DFT results

When rhombohedral SiClF3 (chlorotrifluorosilane) (R3m, rhombohedral) is calculated with HSE, the calculated least direct gap is 8.05 eV.
We ran HSE on tetragonal MgGe4Te5 (I4, tetragonal) and found that its calculated band gap is 0.57 eV.
When the rhombohedral Cs6CdIn6Sn6(02-21) surface (R-3, rhombohedral) is calculated with r²SCAN, the surface energy is 0.20 J/m2.
We ran HSE on Ta2SiTe4 (P21/c) and found that its calculated band gap is 0.27 eV.
When tetragonal Li2NdAgBi (P4/nmm, tetragonal) (compare: mixture) is calculated with DFT-LDA (remark: 4f levels left out), the calculated band gap in LDA is 0.00 eV.
When orthorhombic BeAl2GeN4 (Pmn2_1, orthorhombic) (temperature: 300, grain: 20) is calculated with Boltzmann equation in r²SCAN, the mean lattice thermal conductivity at 300 K by the Boltzmann equation in r2SCAN is 77.40 W/(m K), the lattice thermal conductivity in its worst direction at 300 K by the Boltzmann equation in r2SCAN is 74.84 W/(m K), the ratio of the best direction's lattice thermal conductivity to the worst's at 300 K by the Boltzmann equation in r2SCAN is 1.05, the mean width of the phonons, as a share of their frequency, at 300 K by the Boltzmann equation in r2SCAN is 0.27 %, the share of the lattice thermal conductivity that is tunnelling between modes at 300 K by the Boltzmann equation in r2SCAN is 0.24 % and the mean lattice thermal conductivity in r2SCAN at 300 K in grains of 20 nm is 11.0 W/(m K).
We ran r²SCAN on trigonal MgHfAgB3 (P-3m1, trigonal) and found that its bulk modulus is 142 GPa.
When tetragonal La2Cu2In (P4/mbm, tetragonal) is calculated with r²SCAN, the shear modulus is 22 GPa and the Young's modulus is 58 GPa.
When the tetragonal CuGaSi2P4(100) surface (I-4, tetragonal) is calculated with r²SCAN, the surface energy is 1.22 J/m2.
When triclinic CsYSnS4 (P-1, triclinic) is calculated with HSEsol, the electronic permittivity is 4.44, the lowest optical vibration at Γ is 36 cm⁻¹ and the highest vibration at Γ, with the longitudinal shift is 343 cm⁻¹.
When CsSn2I5 (C2/m) is calculated with r²SCAN+rVV10, the static permittivity is 47.4.
We ran r²SCAN on orthorhombic Co3SnGe2 (Pnma, orthorhombic) and found that its energy of formation is 0.01 eV/atom.
When hexagonal BaRh3Ga2 (P6/mmm, hexagonal) is calculated with r²SCAN, the net moment is 0.00 μB/atom.
We ran r²SCANh on zinc-blende gallium phosphide (F-43m, cubic) and found that its energy of formation is -0.55 eV/atom. In the lab, it shows a formation enthalpy of -102.5 kJ/mol (cubic, 298 K).
We ran HSE on orthorhombic InP8N14 (Pmm2, orthorhombic) and found that its net moment is 0.00 μB/atom.
We ran r²SCAN with independent particles and HSE06's gap on monoclinic Tl4CdNb2O8 (C2, monoclinic) and found that its Abbe number is 15.0, its spread of the onset of absorption between polarisations is 0.05 eV, its electronic permittivity by independent particles is 4.28, its limiting solar efficiency of a film 500 nm thick is 0.4 % and its absorption coefficient at 589 nm is 0.00 per μm.
We ran Boltzmann equation in PET-MAD, on a structure that the potential relaxed and DFT didn't on tetragonal Be5Se4S (I-4m2, tetragonal) (temperature: 300) and found that its share of the lattice thermal conductivity that is tunnelling between modes at 300 K by the Boltzmann equation in a learned potential is 0.26 %, its share of the heat-carrying phonons' scattering that is by four-phonon collisions at 300 K by the Boltzmann equation in a learned potential is 5.7 %, its free path beyond which half of the heat is carried at 300 K by the Boltzmann equation in a learned potential is 157.6 nm, its lattice thermal conductivity along a at 300 K by the Boltzmann equation in a learned potential is 75.68 W/(m K), its lattice thermal conductivity along b at 300 K by the Boltzmann equation in a learned potential is 75.68 W/(m K) and its lattice thermal conductivity along c at 300 K by the Boltzmann equation in a learned potential is 46.33 W/(m K).
We ran r²SCAN+rVV10 on triclinic Ga2OCl4 (P-1, triclinic) and found that its volume is 23.4 Å³/atom.
When TiO (P-62m) (gap: HSE06, wavelength: 365, period: 100, width: 30, height: 150) is calculated with r²SCAN, with independent particles, the film's refractive index n at 365 nm is 2.08 and the film's extinction coefficient k at 365 nm is 2.92.
We ran HSE on wolframite-type GaTaO4 (P2/c) and found that its calculated least direct gap is 5.38 eV.
When rhombohedral LiUF6 (R-3, rhombohedral) is calculated with r²SCAN+U, the shear modulus is 18 GPa and the Young's modulus is 38 GPa.
We ran r²SCAN+rVV10 on LuOBr (R-3m) (temperature: 300) and found that its lattice thermal conductivity along c at 300 K by the Boltzmann equation in r2SCAN is 1.54 W/(m K).
When trigonal Ga6ON5 (P3m1, trigonal) (wavelength: 555, thickness: 200) is calculated with PBEsol, from the optical spectrum, the plasma energy of the free electrons is 2.15 eV.
When alpha-quartz silica is calculated with r²SCAN with the gap of HSE06, with independent particles, the highest principal long-wave refractive index is 1.52 and the energy of the single oscillator that stands for its dispersion is 15.3 eV.
We ran r²SCAN on trigonal Be3AlTi4N7 (P3m1, trigonal) and found that its net moment is 0.00 μB/atom.
When triclinic SiB6As (P-1, triclinic) is calculated with r²SCAN+rVV10, the volume is 10.8 Å³/atom.
When the orthorhombic HfCoAl2(112) surface (Cmcm, orthorhombic) (no spin) is calculated with r²SCAN, the work function is 4.42 eV.
When rhombohedral ScTiH6 (R-3m, rhombohedral) is calculated with r²SCAN, the volume is 6.2 Å³/atom.
When tetragonal TlAlF4 (thallium tetrafluoroaluminate) (P4/mmm, tetragonal) is calculated with rev-vdW-DF2, the density is 5.94 g/cm³ and the energy above competing phases is 7 meV/atom. Experiment gives TlAlF4 (P4/mmm) a density of 6.09 g/cm³ (tetragonal).
We ran HSE on perovskite lanthanum lutetium oxide and found that its static permittivity is 32.2. In the lab, it shows a static permittivity of 22 (perovskite, single crystal).
We ran r²SCAN on hexagonal Ge9O3N10 (P6_3/m, hexagonal) and found that its density is 4.13 g/cm³, its energy above competing phases is 28 meV/atom and its cohesive energy is 4.62 eV/atom.
When trigonal Rh2WO6 (P-31m, trigonal) (temperature: 300) is calculated with HSE, the lattice thermal conductivity in its best direction at 300 K by the Boltzmann equation in HSE06 is 34.85 W/(m K), the mean lattice thermal conductivity with one isotope of each element at 300 K by the Boltzmann equation in HSE06 is 33.16 W/(m K), the share of the heat-carrying phonons' scattering that is by four-phonon collisions at 300 K by the Boltzmann equation in HSE06 is 2.0 %, the free path beyond which half of the heat is carried at 300 K by the Boltzmann equation in HSE06 is 88.7 nm, the lattice thermal conductivity along a at 300 K by the Boltzmann equation in HSE06 is 34.85 W/(m K) and the lattice thermal conductivity along b at 300 K by the Boltzmann equation in HSE06 is 34.85 W/(m K).